{"formula": "Fe4CoPtSi2", "sg": "P-4m2", "xc": "r²SCAN+SOC", "orbital moments (spins along c, Si) [μB]": -0.004, "orbital moments (spins along a, Si) [μB]": -0.004}
{"formula": "monoclinic Li2MnO3", "xc": "r²SCAN+SOC", "orbital moments (spins along b, Mn) [μB]": -0.013, "orbital moments (spins along [1 0 −0.02], Mn) [μB]": -0.013}
{"formula": "CsMnH3", "sg": "P63/mmc", "xc": "r²SCAN+SOC", "orbital moments (spins along c, Mn) [μB]": 0.007, "orbital moments (spins along [120], Mn) [μB]": 0.004}
{"formula": "cubic TaCoRuGa", "sg": "F-43m", "xc": "r²SCAN+SOC", "orbital moments (spins along a, Ru) [μB]": 0.004}
{"formula": "tetragonal Sc2MnRu5B2", "sg": "P4/mbm", "xc": "r²SCAN+SOC", "orbital moments (spins along c, Mn) [μB]": 0.018, "orbital moments (spins along c, B) [μB]": -0.001, "orbital moments (spins along a, Mn) [μB]": 0.022, "orbital moments (spins along a, B) [μB]": -0.002}
{"formula": "orthorhombic CoTa2S5", "sg": "Cmcm", "xc": "r²SCAN+SOC", "orbital moments (spins along b, Ta) [μB]": -0.018}
{"formula": "RhPd8Ag2", "sg": "C2/m", "xc": "r²SCAN+SOC", "orbital moments (spins along [102], Rh) [μB]": 0.142, "orbital moments (spins along b, Rh) [μB]": 0.141}
{"formula": "triclinic FeNi3Pd", "sg": "P-1", "xc": "r²SCAN+SOC", "orbital moments (spins along [1 −0.78 −0.78], Fe) [μB]": 0.057, "orbital moments (spins along [1 0.40 0.07], Fe) [μB]": 0.054}
{"formula": "C6H14Cl2FeNO5", "sg": "P-1", "xc": "r²SCAN+SOC", "orbital moments (spins along [0.46 1 −0.21], Fe) [μB]": 0.027, "orbital moments (spins along [0.95 0.10 1], Fe) [μB]": 0.021}
{"formula": "VCrRh6", "sg": "P4/mmm", "xc": "r²SCAN+SOC", "orbital moments (spins along c, Cr) [μB]": 0.008, "orbital moments (spins along a, Cr) [μB]": 0.003}
{"formula": "K2MnF6", "sg": "P63mc", "xc": "r²SCAN+SOC", "orbital moments (spins along a, Mn) [μB]": -0.015}
{"formula": "Ni6PdCu5", "sg": "Immm", "xc": "r²SCAN+SOC", "orbital moments (spins along a, Pd) [μB]": 0.018, "orbital moments (spins along c, Pd) [μB]": 0.017}
{"formula": "orthorhombic Co5NiPt6", "sg": "Immm", "xc": "r²SCAN+SOC", "orbital moments (spins along a, Ni) [μB]": 0.039}
{"formula": "orthorhombic Ca2FeRhSn4", "sg": "Amm2", "xc": "r²SCAN+SOC", "orbital moments (spins along c, Fe) [μB]": 0.083}
{"formula": "orthorhombic MnAsS", "sg": "Pmn2_1", "xc": "r²SCAN+SOC", "orbital moments (spins along c, Mn) [μB]": 0.012, "orbital moments (spins along c, As) [μB]": 0.005, "orbital moments (spins along b, Mn) [μB]": 0.013, "orbital moments (spins along b, As) [μB]": 0.009}
{"formula": "rhombohedral Mn4SnTe8", "sg": "R-3m", "xc": "r²SCAN+SOC", "orbital moments (spins along c, Sn) [μB]": -0.009, "orbital moments (spins along a, Sn) [μB]": -0.012}
{"formula": "tetragonal Y2MnNi9", "sg": "P4/mmm", "xc": "r²SCAN+SOC", "orbital moments (spins along c, Mn) [μB]": 0.014, "orbital moments (spins along a, Mn) [μB]": 0.012}
{"formula": "VOF", "sg": "P21/c", "xc": "r²SCAN+SOC", "orbital moments (spins along [−0.07 0 1], V) [μB]": -0.028}
{"formula": "trigonal KTlTcCl6", "sg": "P-31c", "xc": "r²SCAN+SOC", "orbital moments (spins along c, Tc) [μB]": -0.023, "orbital moments (spins along [1 −1 0], Tc) [μB]": -0.023}
{"formula": "TiNbMnFe", "sg": "P4mm", "xc": "r²SCAN+SOC", "orbital moments (spins along a, Fe) [μB]": 0.021}
{"formula": "Co5Pt", "sg": "P4/mmm", "xc": "r²SCAN+SOC", "orbital moments (spins along c, Pt) [μB]": 0.067, "orbital moments (spins along a, Pt) [μB]": 0.096}
{"formula": "orthorhombic NbV5Mn6", "sg": "Cmmm", "xc": "r²SCAN+SOC", "orbital moments (spins along a, Nb) [μB]": -0.023}
{"formula": "rhombohedral Y3MnFe8", "sg": "R3m", "xc": "r²SCAN+SOC", "orbital moments (spins along c, Mn) [μB]": 0.001, "orbital moments (spins along a, Mn) [μB]": 0.003}
{"formula": "cubic ThRu2", "sg": "Fd-3m", "xc": "r²SCAN+SOC", "orbital moments (spins along [1 −1 −1], Ru) [μB]": 0.019, "orbital moments (spins along [110], Th) [μB]": 0.002, "orbital moments (spins along [110], Ru) [μB]": 0.017}
{"formula": "orthorhombic CaMnN2", "sg": "Pnma", "xc": "r²SCAN+SOC", "orbital moments (spins along c, Mn) [μB]": 0.001, "orbital moments (spins along b, Mn) [μB]": -0.005}
{"formula": "BaMn(BO3)2", "sg": "R-3", "xc": "r²SCAN+SOC", "orbital moments (spins along c, Mn) [μB]": -0.015, "orbital moments (spins along a, Mn) [μB]": -0.016}
{"formula": "Fe2NiB", "sg": "Pnma", "xc": "r²SCAN+SOC", "orbital moments (spins along c, Fe) [μB]": 0.044, "orbital moments (spins along c, B) [μB]": -0.002, "orbital moments (spins along a, Fe) [μB]": 0.046, "orbital moments (spins along a, B) [μB]": -0.001}
{"formula": "orthorhombic CoPd2Se2", "sg": "Ibam", "xc": "r²SCAN+SOC", "orbital moments (spins along [−0.10 0.24 1], Co) [μB]": 0.051, "orbital moments (spins along [−0.10 0.24 1], Pd) [μB]": 0.003, "orbital moments (spins along [0.04 −0.93 1], Co) [μB]": 0.040, "orbital moments (spins along [0.04 −0.93 1], Pd) [μB]": 0.003}
{"formula": "orthorhombic ZrFeCo", "sg": "Imma", "xc": "r²SCAN+SOC", "orbital moments (spins along c, Zr) [μB]": -0.027, "orbital moments (spins along c, Fe) [μB]": 0.056, "orbital moments (spins along b, Zr) [μB]": -0.020}
{"formula": "Mg4MnO5", "sg": "C2/m", "xc": "r²SCAN+SOC", "orbital moments (spins along [0.66 −0.02 1], Mn) [μB]": 0.002, "orbital moments (spins along [1 −0.20 −0.98], Mn) [μB]": 0.003}
{"formula": "tetragonal MnPt5Sb", "sg": "P4/mmm", "xc": "r²SCAN+SOC", "orbital moments (spins along c, Mn) [μB]": 0.032, "orbital moments (spins along c, Sb) [μB]": 0.000, "orbital moments (spins along [110], Mn) [μB]": 0.023, "orbital moments (spins along [110], Sb) [μB]": -0.004}
{"formula": "tetragonal Rb2TcIBr5", "sg": "I4mm", "xc": "r²SCAN+SOC", "orbital moments (spins along c, Tc) [μB]": 0.024, "orbital moments (spins along a, Tc) [μB]": 0.051}